At the r²SCAN level, Au4GeSb3 [Pm-3m] shows a min. optical phonon freq. at Γ (imag. as negative) of 39.73 cm^-1.
According to MACE-MPA-0 (machine-learned potential), PdFe2Ti3 [P4/mmm] has a min. optical phonon freq. at Γ (imag. as negative) of 76.48 cm^-1.
According to PET-OMat-S (machine-learned potential), Rh6ZrHf3Y2 [I4mm] has a min. optical phonon freq. at Γ (imag. as negative) of 51.83 cm^-1.
At the MACE-MPA-0 (machine-learned potential) level, Nb3IrNi3Si5 [R3m] shows a min. optical phonon freq. at Γ (imag. as negative) of 29.37 cm^-1.
At the r²SCAN level, ZnCa2S3 [P-3m1] shows a min. optical phonon freq. at Γ (imag. as negative) of 43.88 cm^-1.
According to MACE-MPA-0 (machine-learned potential), Pb3Ge5 [R3m] has a min. optical phonon freq. at Γ (imag. as negative) of 11.50 cm^-1.
According to SevenNet-0 (machine-learned potential), Ga5InSb3As3 [Pmm2] has a min. optical phonon freq. at Γ (imag. as negative) of 36.10 cm^-1.
At the PBEsol level, GaCu2Sr2Ge3 [Amm2] shows a min. optical phonon freq. at Γ (imag. as negative) of 61.23 cm^-1.
At the PET-OMat-S (machine-learned potential) level, Ru3Te2 [R32] shows a min. optical phonon freq. at Γ (imag. as negative) of 18.34 cm^-1.
According to PET-MAD-S 1.6 (machine-learned potential), TiLiRbF6 [P312] has a min. optical phonon freq. at Γ (imag. as negative) of 64.73 cm^-1.
At the r²SCAN+D3(BJ) level, C3H6Cl6Si3 [P-1] shows a min. optical phonon freq. at Γ (imag. as negative) of 36.12 cm^-1.
At the PBEsol level, HgCu2Sc3 [P4/mmm] shows a min. optical phonon freq. at Γ (imag. as negative) of 71.45 cm^-1.